Simulation summary

When a neutral Cr vacancy defect (VCr) in Ir6CrTi [P4/mmm] (32 atoms per supercell, pure elements as reference) is calculated with TM (remark: doubtful: it includes the strain energy of another functional's geometry), the formation energy is 3.39 eV.
When the (11-20) facet of AuBaO2 [P63/mmc] (4.2 Å thin film) is calculated with DFT (PBEsol), the work function is 4.82 eV.